{"formula": "4H-SiC", "sg": "P63mc", "case": "Cl on C's site next to interstitial F, 4H polytype, charge +1, spin 1/2, on the hexagonal site of C, about C1 symmetry, nucleus: Cl with 4 Si at 2.06 to 2.55 Å and 1 F at 2.18 Å, part of the defect, 2.55 Å from the atom with the most spin", "xc": "HSE", "CQ(³⁵Cl) [MHz]": -17.2, "electric field gradient asymmetry parameter": 0.64, "atomic spin population (Voronoi partitioning) [electrons]": 0.023, "s-projected spin magnetization within the atom's PAW sphere [electrons]": 0.007, "PAW-sphere p spin population of the atom [electrons]": 0.005, "d-orbital spin population in the atom's PAW sphere [electrons]": 0.003}
{"formula": "amorphous In-Ga-Zn oxide (In:Ga:Zn = 4:1:1)", "case": "In atom (bonded to 6 O; 3.99 Å from the defect) at an O vacancy holding one H (charge -1; as H on metal; the missing O was bonded to 1 In and 2 Ga; nearest metals Ga at 1.6 Å, In at 1.7 Å, Ga at 2.1 Å, In at 3.5 Å and In at 3.6 Å)", "xc": "LAK on r2SCAN geometries", "remark": "such values missed their lab check, which had only other elements; a learned potential made the glass; it may ionize in a larger cell; metals trap two of the electrons, and in HSE06 such forms are almost never as stable as charge +1; the sign means little, as η is near 1", "nuclear quadrupole interaction constant C_Q(¹¹⁵In) [MHz]": -204}
{"formula": "amorphous In-Ga oxide (In:Ga = 1:2)", "case": "Ga atom (bonded to 5 O; 3.55 Å from the defect) at interstitial H (charge -1; as H on metal; nearest metals Ga at 1.7 Å, In at 1.9 Å, Ga at 3.1 Å, Ga at 3.2 Å and In at 3.2 Å)", "xc": "LAK on r2SCAN geometries", "remark": "such values missed their lab check; a learned potential made the glass; usually not the lowest form at this charge; includes a lasting rearrangement of the glass", "⁷¹Ga NMR quadrupolar coupling parameter C_Q [MHz]": -8.5}
{"formula": "In-Zn-O in the amorphous phase (In:Zn at. ratio 1:5)", "case": "O atom (bonded to 2 In and 2 Zn; 3.28 Å from the defect) at an O vacancy (charge 0; the missing O was bonded to 2 In and 2 Zn; nearest metals Zn at 1.7 Å, In at 1.9 Å, In at 2.3 Å, Zn at 2.3 Å and Zn at 2.9 Å)", "xc": "r²SCAN", "remark": "not checked against measurements; a learned potential made the glass; it may ionize in a larger cell; with the core hole its sign may differ", "O 1s XPS binding energy shift (initial-state approximation) referenced to the mean of all O sites in the defect-free film [eV]": -0.01, "O 1s binding energy shift in the initial-state approximation, relative to the same atom without the defect [eV]": 0.16}
{"formula": "HfSiO4 glass", "case": "reaction Hf-O + HBr → Hf-Br + H-O of one molecule with one Hf-O bond, at one 1.99 Å bond picked for a low transition state, with the attacked Hf bonded to 5 O, and the leaving O to 1 Si and 1 Hf at an angle of 109° to the bond", "xc": "transition-state theory on r2SCAN+rVV10", "remark": "not checked against measurements; a learned potential made the glass; the search is unsure in glasses with a metal; the attacked bond doesn't fully break; no tunnelling or back reaction", "decadic logarithm of the rate coefficient in s⁻¹ for a molecule in the site neighbouring the bond at 400 °C": 10.5, "base-10 logarithm of the per-bond reaction rate in s⁻¹ under equilibrium with the gas phase (p = 1 bar, T = 400 °C)": 6.7, "decadic logarithm of the rate coefficient in s⁻¹ for a molecule in the site neighbouring the bond at 900 °C": 11.4, "base-10 logarithm of the per-bond reaction rate in s⁻¹ under equilibrium with the gas phase (p = 1 bar, T = 900 °C)": 6.2}
{"formula": "rock salt lead monoselenide", "sg": "#225", "case": "B_Pb", "xc": "HSE06 + a hydrogenic model with r2SCAN's band mass", "remark": "spin-orbit coupling matters here, and is left out; this method missed its lab check", "ε(+/0) − Ev [eV]": 0.72, "Ec − ε(+/0) [eV]": 0.00}
{"formula": "baddeleyite-type hafnium(IV) oxide", "case": "Cu_i-Al_Hf complex, charge +3, spin 1/2, about C1 symmetry, nucleus: Al with 6 O at 1.85 to 2.18 Å and 1 Cu at 2.53 Å, part of the defect, 2.96 Å from the atom with the most spin", "xc": "r2SCAN on HSE06 geometries", "e²qQ/h of ²⁷Al [MHz]": 5.13, "atomic spin population (Voronoi partitioning) [electrons]": -0.002}
{"formula": "SiO2 layer on the 4H-SiC(11-20) surface", "case": "C vacancy (charge 0; 0.8 Å into the 4H-SiC from the interface; nearest its centre are O at 0.4 Å, Si at 1.7 Å and Si at 1.9 Å) in a stack", "xc": "PBEsol on HSE06 geometries", "remark": "atoms' shifts narrowly missed their lab check; one small model of the interface; atoms move off their sites", "initial-state contribution to the defect-induced O 1s binding-energy shift of an atom 0.4 Å from the defect's center [eV]": 1.06, "initial-state contribution to the defect-induced Si 2p binding-energy shift of an atom 1.7 Å from the defect's center [eV]": 0.59, "defect-induced ΔEB(Si 2p) (initial state, averaged over 2 atoms 1.9 Å from the defect center) [eV]": 0.73, "initial-state contribution to the defect-induced O 1s binding-energy shift of an atom 2.1 Å from the defect's center [eV]": -1.00, "initial-state contribution to the defect-induced O 1s binding-energy shift of an atom 2.6 Å from the defect's center [eV]": 0.22, "initial-state contribution to the defect-induced O 1s binding-energy shift of an atom 2.7 Å from the defect's center [eV]": 0.14}
{"formula": "H atom transfer from adsorbed N(CH3)3 to the Al-terminated Ni2Al3(10-11) surface, leaving CH3N(CH2)CH3*", "xc": "harmonic transition-state theory on r2SCAN+rVV10//rev-vdW-DF2", "remark": "the same calculation in rev-vdW-DF2 missed its lab check on barriers", "log10 kf(200 °C) in s⁻¹": 0.7, "log10 kf(300 °C) in s⁻¹": 2.7, "log10 kf(400 °C) in s⁻¹": 4.2, "log10(k_rev/s⁻¹) at 300 °C, per site at unit coverages": -3.7, "log10 of the reaction probability per incident gas molecule at 300 °C": -4.4}
{"formula": "Ti2AlC", "sg": "#194", "case": "lithium hopping between interstitial positions", "xc": "r²SCAN", "remark": "not checked against measurements", "activation energy for migration within the (001) plane [eV]": 0.46, "upper bound on the 3D migration barrier [eV]": 4.42, "dissolution energy of Li at the rate-limiting saddle point (reference: bulk lithium) [eV]": 1.58}
{"formula": "gallium aluminum phosphide (GaAl3P4)", "sg": "#215", "case": "bismuth dopant on an aluminum site, an ordered alloy", "xc": "HSE", "remark": "spin-orbit coupling matters here, and is left out", "ε(2+/+) − Ev [eV]": 0.74, "Ec − ε(2+/+) [eV]": 1.57, "ε(+/0) − Ev [eV]": 1.30, "Ec − ε(+/0) [eV]": 1.00}
{"formula": "AlSb (aluminium antimonide)", "sg": "#216", "case": "Al primary knock-on atom (PKA), bonded to 4 Sb, 144-atom cell at 0 K, kicked along [-1 -0.72 0.65], 11° from pointing at a bonded neighbour, on a line that passes 0.5 Å from the Sb atom 2.6 Å ahead, one trajectory after a recoil of 18.8 eV", "xc": "r2SCAN molecular dynamics", "potential energy relative to the perfect crystal at 3.91 fs [eV]": 1.24, "potential energy relative to the perfect crystal at 4.91 fs [eV]": 2.15, "potential energy relative to the perfect crystal at 7.02 fs [eV]": 5.18, "potential energy relative to the perfect crystal at 10.88 fs [eV]": 13.01, "potential energy relative to the perfect crystal at 16.12 fs [eV]": 10.79, "potential energy relative to the perfect crystal at 24.43 fs [eV]": 2.40}
{"formula": "wurtzite AlN", "sg": "P63mc", "case": "interstitial H next to interstitial N, charge +1, C1 symmetry, local vibrational mode: the highest of 4, mainly a stretch of N-H", "xc": "r²SCAN", "anharmonic fundamental wavenumber without mode coupling [1/cm]": 2982, "first-overtone band position including anharmonicity [1/cm]": 5771, "anharmonic v = 0 → 1 transition wavenumber on deuteration (H → D) [1/cm]": 2212, "anharmonic H/D frequency ratio": 1.348, "(ν_anh − ν_harm)/ν_harm [%]": -6.0}
{"formula": "Cl-for-Al substitution at the NiAl(110)‖bilayer-graphene coincidence interface", "case": "most stable site, one solute atom per 1.04 nm², matched at 9:20 surface cells, rotated by 30°, graphene strained by 0.8% and -1.2%", "xc": "r2SCAN+rVV10", "remark": "an idealized interface, with no sites tried inside the graphene", "shortest Cl-Al distance from the solute [Å]": 2.30, "shortest Cl-Ni distance from the solute [Å]": 2.35, "shortest Cl-C distance from the solute [Å]": 3.08, "Q_Bader(Cl solute) [e]": -0.74, "Cl solute Voronoi volume [Å^3]": 19.6}
{"formula": "non-crystalline Si3N4 with surface concentrations [NH2] = 4.3 nm⁻² and [NH] = 4.3 nm⁻²", "case": "etch step (*N)SiF3 + HF(g) + HF(g) → *NH + HF(g) + SiF4(g) (HF breaking the last Si-N back bond, with a second HF as the proton's relay; once the site has reacted with 2 HF; the site also has a dative bond to *NH2), at the Si that starts bonded to F at 1.61, F at 1.61, F at 1.63, N at 1.73 and N at 2.15 Å, whose 1.73 Å bond breaks, 1.16 nm² cell", "xc": "HSE06-D3(BJ)//r2SCAN+rVV10 with a ωB97M-V cluster correction", "remark": "r2SCAN+rVV10 missed its lab check on barriers; a barrierless path may exist; a higher saddle may lie on the way; its edge-sharing tetrahedra may be unusually reactive; one patch of a glass that a learned potential made; one site of one small amorphous model; the relay never takes the proton; the saddle covers only part of the step; the surface is metastable, as it has a lower form", "energy barrier from the adsorbed reactants to the transition state [eV]": 1.59, "transition-state energy minus the sum of the isolated reactant energies [eV]": 0.19, "energy barrier for the reverse reaction, starting from an intermediate [eV]": 1.85}
{"formula": "β-Ga2O3", "sg": "C2/m", "case": "Ca on Ga's site next to Li on Ga's site, charge -2, spin 1/2, on the Ga site with 4 O at a mean 1.84 Å and the Ga site with 6 O at a mean 2.00 Å, about C1 symmetry, nucleus: O with 1 Ga at 1.93 Å, 1 Li at 1.95 Å and 1 Ca at 2.28 Å, with the most spin", "xc": "r2SCAN on HSE06 geometries", "¹⁷O quadrupolar coupling constant CQ [MHz]": -14.5, "atomic spin population (Voronoi partitioning) [electrons]": 0.838}